First-principles data

Compound	Symmetry	Case	Functional	Remark	Result
nickel monoaluminide	Pm3̄m	vacancy-mediated migration of Si, starting from Si_Ni + V_Ni, lowest-energy pair with Si moved to the Al site	DFT (r2SCAN)	this method missed its lab check; an upper bound	diffusion activation energy at constant vacancy concentration 1.97 eV
alpha-alumina	-	(V_O + C_Al) complex, net magnetization 2 μB (q = -1), 1 μB (q = -2)	r2SCAN + one-dimensional multiphonon theory with HSE06 coupling	the same atoms are lower as another defect; it has rearranged away from the named sites; depends on where the coupling is taken; such values missed their lab check badly, and real capture can be far faster	direct MPE electron capture cross section at 300 K (initial charge -1) 1.5e-22 cm²
amorphous In-Ga-O with In:Ga = 1:5	-	Ga atom (with a share of the trapped electrons; neighbours O at 1.89, 1.92 and 1.92 Å; H at 2.13 Å; nearest metal Ga at 2.39 Å; 1.44 Å from the defect) at an O vacancy holding one H (charge -1; as H on metal; the missing O was bonded to 1 In and 2 Ga; nearest metals Ga at 1.4 Å, Ga at 1.6 Å, In at 2.4 Å, Ga at 2.9 Å and Ga at 3.4 Å)	LAK on r2SCAN geometries	such values missed their lab check; a learned potential made the glass; metals trap two of the electrons, and in HSE06 such forms are almost never as stable as charge +1	⁷¹Ga quadrupole coupling constant (C_Q) -28.9 MHz; asymmetry ηQ of the quadrupole coupling tensor 0.24
AlCl₃ on Al/Rh-terminated RhAl(110) with 11.9 preadsorbed F atoms/nm²	-	surface cell area 1.01 nm²	RPBE//rev-vdW-DF2	the same calculation in rev-vdW-DF2 missed its lab check on clean surfaces; the surface itself rearranges; the layer rearranges into a lower form than its reference; an adsorbed state may be short-lived; it may split as it lands; may include a further rebuilding of the surface	adsorption energy (negative values indicate binding) 0.14 eV
gaseous Al(GeH3)Cl2	-	name: dichloro(germyl)aluminium	G0W0@ωB97X-D3(BJ)//ωB97X-D3(BJ)	not checked against measurements	binding energy of occupied level 8 counted down from the HOMO, degenerate levels counted once 13.6 eV; binding energy of occupied level 9 counted down from the HOMO, degenerate levels counted once 15.2 eV; binding energy of occupied level 10 counted down from the HOMO, degenerate levels counted once 18.7 eV; binding energy of occupied level 11 counted down from the HOMO, degenerate levels counted once 25.1 eV
amorphous GeSe	-	reaction Ge-Ge + HCl → Ge-Cl + H-Ge of one molecule with one Ge-Ge bond, at one 2.52 Å bond picked as typical, with the attacked Ge bonded to 4 Ge, and the leaving Ge to 2 Se and 2 Ge at angles of 85°, 114° and 120° to the bond	r2SCAN+rVV10	a learned potential made the glass	zero-point contribution to the precursor-state energy (referenced to the gas-phase molecule and pristine glass) 0.05 eV
As replacing Ga near the interface between an Al₂O₃ overlayer and cation-terminated In₀.₅Ga₀.₅As(001)	-	0.6 Å deep in In₀.₅Ga₀.₅As, measured from interface 1 (upper cation-terminated (001) face of In₀.₅Ga₀.₅As against Al₂O₃), 2 As + 2 O neighbours	hybrid DFT (HSE06)	one site in one model; a metastable level; not converged with the cell's size; this method missed its lab check	+2/+1 CTL relative to the In₀.₅Ga₀.₅As VBM 0.51 eV; depth of the (+2/+1) level below the In₀.₅Ga₀.₅As conduction band minimum 0.01 eV; Fermi level above the amorphous Al₂O₃ VBM at which charge states +2 and +1 have equal formation energy 2.88 eV; trap depth below the conduction band of amorphous Al₂O₃, +2/+1 transition 2.56 eV; +1/0 CTL relative to the In₀.₅Ga₀.₅As VBM 0.27 eV; depth of the (+1/0) level below the In₀.₅Ga₀.₅As conduction band minimum 0.25 eV
amorphous InGaZnO₄ quenched at 3 K/ps	-	H atom (of a hydroxyl; nearest O at 0.983 and 1.95 Å; its O has Ga at 1.84 Å (which has 4 O), Zn at 2.02 Å (5 O)) at interstitial H (charge +1; as a hydroxyl; nearest metals Ga at 2.4 Å, Zn at 2.5 Å, In at 2.9 Å, Zn at 3.0 Å and Ga at 3.3 Å)	DFT (r2SCAN)	such values missed their lab check, which had only other elements; a learned potential made the glass	²H NMR quadrupolar coupling parameter C_Q 0.238 MHz; asymmetry ηQ of the quadrupole coupling tensor 0.10